Sn3Lu5O in #69, neutral missing Lu atom (VLu) (site 1 of 3), 36 atoms per supercell by r2SCAN+rVV10 -> density of states N(E) averaged over approximately EF ± 0.4 eV 0.428 states/eV per atom
GaFeCrV in #216, substitutional Zn impurity at the Ga site (Zn_Ga), substitution level 1/8 by DFT (PBEsol) (remark: doubtful) -> density of states N(E) averaged over approximately EF ± 0.4 eV 0.721 states/eV per atom, near-EF spin polarization -67.37 %, cell spin magnetic moment 16.47 Bohr magnetons, maximum spin magnetic moment on a single atom 1.711 Bohr magnetons
HgLiRbF6 in #149, neutral Hg self-interstitial (Hg_i), 27 atoms per supercell by MS-B86bl -> density of states N(E) averaged over approximately EF ± 0.4 eV 0.432 states/eV per atom
CuPt4Nb5 in #123, neutral Nb antisite on the Pt site (NbPt) (site 1 of 2), 40 atoms per supercell by optB88-vdW -> density of states N(E) averaged over approximately EF ± 0.4 eV 0.818 states/eV per atom
Zn6Zr5Y in #71, neutral missing Zn atom (VZn) (next to 1 Y, 6 Zn and 7 Zr), 24 atoms per supercell by r2SCAN meta-GGA -> density of states N(E) averaged over approximately EF ± 0.4 eV 0.749 states/eV per atom
Hf2Si in I4/mcm, Cu substituting for Hf, 6.25% Cu by DFT (PBEsol) -> density of states N(E) averaged over approximately EF ± 0.4 eV 0.594 states/eV per atom
AlAgPdPt in #99, neutral Pd antisite on the Al site (PdAl), 32 atoms per supercell by r2SCAN meta-GGA -> density of states N(E) averaged over approximately EF ± 0.4 eV 0.269 states/eV per atom
ordered Mg3In0.5Al0.5 in #123, substitutional Sn impurity at the Mg site (SnMg) (next to 4 In and 8 Mg), substitution level 1/24 by r2SCAN+rVV10 -> density of states N(E) averaged over approximately EF ± 0.4 eV 0.395 states/eV per atom